Calculated properties

With PET-OMat-S (machine-learned potential), we obtain for Li2Ga2Te3Se (Fmm2) a formation energy per atom of -0.68 eV per atom. Calculations on a two-dimensional crystal of SnGeSeTe (Pmc2_1) (3L) with HSE06@PBE (remark: doubtful) yield a VBM depth below vacuum of 4.51 eV. Calculations on the (001) surface of AgReO4 (I41/a) (11.3 Å film) with GGA-PBEsol yield a surface energy of 0.23 J m-2. Calculations on Ta3ZrNb2N3 (Cm) with r2SCAN meta-GGA yield a formation energy per atom of -1.13 eV per atom. Calculations on Ca3GeS (Pnma) with r2SCAN+rVV10 (remark: doubtful: it includes the strain energy of another functional's geometry) yield a formation energy per atom of -1.36 eV per atom. Calculations on ordered ZnS0.6Te0.4 (C2) with GGA-PBE yield an orientationally averaged effective hole mass (harmonic average) of 0.343 m_e. Calculations on the Cr2SbTe(11-20) surface (P-6m2) (slab thickness = 6.0 Å) with DFT-LDA (remark: doubtful: it includes the strain energy of another functional's geometry) yield a surface energy of 1.14 J m-2. Calculations on palladium substituting for cobalt in CoAgAl4 (R-3m) (1-in-4 replacement) with GGA-PBE yield a density of states N(E) averaged over approximately E_F ± 0.4 eV of 0.464 states/eV per atom. With MACE-MPA-0 (machine-learned potential), we obtain for NaBiTiSnO6 (R3) a Debye temperature from elastic constants of 453.8 K. With GGA-PBE, we obtain for neutral antisite scandium on the indium sublattice in InScO3 (R32) (calculated in a cell of 40 atoms) an average outward relaxation of the first-neighbor shell around the defect of -0.055 Å and a maximum displacement of a host atom from its unrelaxed position of 0.074 Å. With DFT-LDA, we obtain for the (11-20) surface of ScCdInO4 (R3m) (8.5 Å film) a surface energy of 1.21 J m-2. Calculations on Si3GeCSn (Cm) with PET-OMat-S (machine-learned potential) yield a polycrystalline transverse sound velocity of 3.033 km s⁻¹ and a Debye temperature from elastic constants of 376.6 K. Calculations on the InGa2P3(010) surface (Imm2) (slab thickness = 5.9 Å) with HSE06@PBE yield an EA of 4.95 eV. Calculations on the ordered PbS0.6Se0.4(11-20) surface (R-3m) (slab thickness = 8.5 Å) with MACE-MPA-0 (machine-learned potential) yield a surface energy of 0.21 J m-2. With PBE0@PBE, we obtain for the (110) surface of zinc-blende GaAs (F-43m) (4.1 Å film) a computed min. direct gap of 3.099 eV. In the lab, bulk GaAs (sphalerite, F-43m) shows a band gap of 1.43 eV (at Γ). With DFT-LDA, we obtain for a neutral vacant indium site in ordered Sc0.75In0.25N (I4/mmm) (calculated in a cell of 32 atoms) (remark: doubtful) a total spin magnetic moment of the cell of 0.000 μB and a largest atomic spin magnetic moment of 0.000 μB.